We ran r2SCAN on a Si dangling bond bonded to two O atoms and one Si atom near the interface between SiO₂ and Si(001) in model 2 (0.9 Å into the amorphous SiO2 from interface 1, total charge -1, reaction: Si-H + H in a bond of the channel → bare Si + H2) (remark: one path at one site in one model; the bonds that change differ from those named; an end point may not be fully relaxed; the same calculation in HSE06 missed its lab check) and found that its energy of the initial state relative to the neutral dangling bond alone, H2 in the gas and an electron at the conduction edge of Si is 0.11 eV, its energy of the transition state relative to the neutral dangling bond alone, H2 in the gas and an electron at the conduction edge of Si is 1.25 eV and its energy of the final state relative to the neutral dangling bond alone, H2 in the gas and an electron at the conduction edge of Si is 0.99 eV.
When threefold-coordinated Si atom bonded to two Si and one O, close to the interface of HfO₂/SiO₂ on Si(001) (0.6 Å into the Si from interface 1, the upper (001) face of Si against SiO2, total charge -1, reaction: Si-H + H in a bond of the channel → bare Si + H2) is calculated with HISS (remark: one path at one site in one model; the bonds that change differ from those named; an end point may not be fully relaxed; the same calculation in HSE06 missed its lab check), the energy of the initial state relative to the neutral dangling bond alone, H2 in the gas and an electron at the conduction edge of Si is 1.12 eV and the energy of the final state relative to the neutral dangling bond alone, H2 in the gas and an electron at the conduction edge of Si is 0.01 eV.
We ran HISS on a Si dangling bond (backed by three Si, a model of the Pb1 centre) near the interface of Si₄O₅N₂ on (001)-oriented Si (1.0 Å into the Si from interface 2, total charge -1, reaction: Si-H + H in a bond of the channel → bare Si + H2) (remark: one path at one site in one model; the bonds that change differ from those named; the same calculation in HSE06 missed its lab check) and found that its energy of the initial state relative to the neutral dangling bond alone, H2 in the gas and an electron at the conduction edge of Si is -0.56 eV, its energy of the transition state relative to the neutral dangling bond alone, H2 in the gas and an electron at the conduction edge of Si is 1.12 eV and its energy of the final state relative to the neutral dangling bond alone, H2 in the gas and an electron at the conduction edge of Si is 0.48 eV.